Simulation summary

Compound & System & Functional & Remark & Solute segregation energy, referenced to a substitutional site in bulk NiAl (negative values favour segregation) [eV] \\
\hline
Cu-for-Al substitution at the Σ9 (221)[1$\bar{1}$0] STGB of CsCl-type NiAl & substitutional at the most compressed Al site, one solute per 0.74 nm² & r²SCAN & not checked against measurements & 0.14 \\